Computed values

When FeGa2Si [P63/mmc] is calculated with r2SCAN meta-GGA (remark: doubtful: the cell is unstable against strain in DFT), the elastic constant C11 is 188.2 GPa, the elastic constant C12 is 221.0 GPa, the elastic constant C13 is 63.37 GPa, the elastic constant C33 is 240.1 GPa and the elastic constant C44 is 36.63 GPa.

We ran PET-MAD-S 1.6 (machine-learned potential) on In₂Pd [R3̄m, No. 166] (remark: doubtful: the cell is unstable against strain in DFT) and found that its elastic constant C11 is 68.38 GPa, its elastic constant C12 is 54.99 GPa, its elastic constant C13 is 60.85 GPa, its elastic constant C33 is 130.8 GPa and its elastic constant C44 is -20.43 GPa.